Simulation summary

We ran r²SCAN on CaCu5-type NdPt5 and found that its rigidity modulus is 79.1 GPa, its E is 210 GPa, its ν is 0.33, its ρ_calc is 16.8 g/cm3, its hydrostatic bulk modulus is 200 GPa and its A_U is 0.11. We ran r2SCAN+rVV10 shifted to the HSE06 gap on FeN2F2 (space group C2/m) and found that its direct absorption edge (α = 1 μm⁻¹) is 4.46 eV, its computed absorption onset energy minus bandgap is 0.22 eV, its direct absorption edge (α = 10 μm⁻¹) is 7.60 eV, its α_direct at λ = 589 nm is 0.00 per μm and its ideal PCE at 0.5 μm absorber thickness (direct transitions only) is 0.0 %. When CsLiSO3·2H2O (space group Cm, No. 8) is calculated with HSE, the computed smallest valence-to-conduction band separation at the same k-point is 6.39 eV and the computed electronic band gap E_g with SOC included is 5.90 eV. When ErPdAl (space group Pnma, No. 62) is calculated with r²SCAN, the stiffness matrix element C11 is 149 GPa, the stiffness matrix element C12 is 75.8 GPa, the stiffness matrix element C13 is 86.7 GPa, the stiffness matrix element C22 is 171 GPa, the stiffness matrix element C23 is 90.6 GPa and the stiffness matrix element C33 is 154 GPa. We ran r²SCAN on NbFeB (space group Pnma, No. 62) and found that its computed band gap is 0.0 eV. When CuInZrTeSe2 (space group Cmcm, No. 63) is calculated with r2SCAN+rVV10, the number of electrons in occupied 5s states per Te atom is 1.7, the centroid of the occupied Te 5s PDOS (E_F = 0) is -11.96 eV, the number of electrons in occupied 5p states per Te atom is 4.5, the centroid of the occupied Te 5p PDOS (E_F = 0) is -3.47 eV, the number of electrons in occupied 4p states per Se atom is 4.6 and the centroid of the occupied Se 4p PDOS (E_F = 0) is -3.74 eV. We ran r²SCAN on LiSr2CuP2 (space group P-6m2) and found that its computed smallest valence-to-conduction band separation at the same k-point is 1.17 eV. We ran r²SCAN on Mg2Ag5Zn (space group Pbam, No. 55) and found that its Ag 4d PDOS at E_F (states/eV/Ag atom) is 0.033 and its Zn 3d PDOS at E_F (states/eV/Zn atom) is 0.005. When Ba2CuZnMn2F14 (space group C2/c, No. 15) is calculated with r2SCAN+U shifted to the HSE06 gap, the direct absorption edge (α = 1 μm⁻¹) is 3.74 eV, the computed absorption onset energy minus bandgap is 0.01 eV, the direct absorption edge (α = 10 μm⁻¹) is 4.25 eV, the α_direct at λ = 589 nm is 0.00 per μm and the ideal PCE at 0.5 μm absorber thickness (direct transitions only) is 0.4 %. When La2PdZnAs2O2 (space group P-4m2) is calculated with r²SCAN, the bulk elastic modulus is 82 GPa. When CsSc(SeO3)2 (space group Pnma, No. 62) is calculated with r²SCAN, the average net Bader charge per Cs atom is 0.90 e, the average net Bader charge per Sc atom is 2.18 e, the average net Bader charge per Se atom is 2.06 e and the average net Bader charge per O atom is -1.20 e. When SrZn2As2 (space group I4/mmm) is calculated with r2SCAN shifted to the HSE06 gap, the long-wavelength limit of the optical refractive index n_∞ is 3.36, the ε_inf is 11.3, the real refractive index (589 nm) is 3.94, the static electronic birefringence is 0.162, the birefringence value (Δn) at λ = 589 nm is 0.459 and the direct absorption edge (α = 1 μm⁻¹) is 1.42 eV.